Simulation summary

BaMg6Ge2 (P4/mmm) by r²SCAN => mean Bader atomic volume of barium 27.8 Å^3, mean Bader atomic volume of magnesium 17.4 Å^3, mean Bader atomic volume of germanium 41.7 Å^3
LaPt2Ge (Pnma) by r²SCAN => unscreened Drude ħω_p 2.20 eV, smallest principal Drude plasma energy ħω_p 1.88 eV, lowest plasmon excitation energy 12.97 eV, solar-weighted absorptance of an optically thick sample 47 %, visible light transmittance of a 10 nm film 20 %, width of the hyperbolic region 0.00 eV
Ca2Sn (Pnma) by r²SCAN => convex hull distance ΔE_hull 0.0 meV atom⁻¹, atomization energy per atom 3.24 eV atom⁻¹, volumetric mass density 3.45 g cm⁻³, E_form (SOC) -0.767 eV atom⁻¹; vs experimental value: density = 3.47 g/cm³ (single crystal, 273 K)
Rh9Sb3Si2Y3 (P-62m) by r²SCAN => worst-axis resistivity scaling figure of merit ρ0 × λ 62.9 ×10⁻¹⁶ Ω m²
NaCd2GaTe4 (sodium cadmium gallium telluride) (I-42m) by r²SCAN+rVV10 => electron density-of-states effective mass 0.14 m_e, conduction band effective density of states Nc at room temperature 1.3e+18 per cm³, energy difference between the first and second conduction bands 1.22 eV, valence-band hole effective mass 0.53 m_e, mh* (DOS) 0.53 m_e, effective density of states in the valence band at room temperature 9.6e+18 per cm³
Bi2ClLaO4 (P4/mmm) by r²SCAN => Bi quadrupolar coupling constant CQ (absolute value) 203 MHz, maximum bismuth nuclear quadrupole resonance (NQR) frequency 33.8 MHz, principal EFG component Vzz at the O site 7.88 ×10²¹ V/m², electric field gradient asymmetry η at the oxygen nucleus 0.87, O quadrupolar coupling constant CQ (absolute value) 4.88 MHz, maximum oxygen nuclear quadrupole resonance (NQR) frequency 1.32 MHz
MgV8(PO4)12 (P1) by r²SCAN+U => effective density of states in the valence band at room temperature 3.5e+20 per cm³, splitting between the top valence band and the next same-spin band 0.00 eV, energy offset to the valence-band maximum of the other spin channel 1.02 eV
Bi2CoPdO6 (bismuth cobalt palladium oxide) (P21/c) by r²SCAN+U shifted to the HSE06 gap => computed E_onset − Eg 0.12 eV, photon energy hν at the 10 per micron onset of direct absorption 2.29 eV, linear absorption coefficient (direct transitions, 589 nm) 2.3 per μm, theoretical maximum power conversion efficiency of a 0.5 μm thick solar cell from direct absorption 22.3 %